Pca2_1 ZrO2 (001) slab in vacuum (6 cation layers), polar c axis, 27 Å² surface cell with 1 H2O adsorbed per face and 1 H⁺ moved from the P+ face to the P− face by r²SCAN+rVV10 (remark: not checked against measurements) -> CN_eff (cation layer 1 from the polarization's positive face) 5.5, CN_eff (cation layer 2 from the polarization's positive face) 6.8, CN_eff (cation layer 3 from the polarization's positive face) 6.7, CN_eff (cation layer 4 from the polarization's positive face) 6.8, CN_eff (cation layer 5 from the polarization's positive face) 6.7, CN_eff (cation layer 6 from the polarization's positive face) 6.3
free-standing HfO2 slab (parent phase: antipolar orthorhombic Pbca, orientation: (001), cation layers: 6), Miller indices referred to a 10.0 × 5.2 × 5.0 Å cell, under -1.5% biaxial strain, clean surfaces by r²SCAN+rVV10 (remark: not checked against measurements) -> ECoN in cation layer 1 from the surface (mean of both sides) 5.6, ECoN in cation layer 2 from the surface (mean of both sides) 6.7, ECoN in cation layer 3 from the surface (mean of both sides) 6.8
Pca2_1 Hf0.5Zr0.5O2 (101) slab in vacuum (8 cation layers), polar axis c, Hf and Zr in alternate planes, at -3% biaxial strain, with 1 × (OH⁻ added on the positive face and H⁺ added on the negative face) per 35 Å² cell by r²SCAN+rVV10 (remark: not checked against measurements) -> CN_eff (cation layer 1 from the polarization's positive face) 5.2, CN_eff (cation layer 2 from the polarization's positive face) 6.8, CN_eff (cation layer 3 from the polarization's positive face) 6.8, CN_eff (cation layer 4 from the polarization's positive face) 6.7, CN_eff (cation layer 5 from the polarization's positive face) 6.7, CN_eff (cation layer 6 from the polarization's positive face) 6.8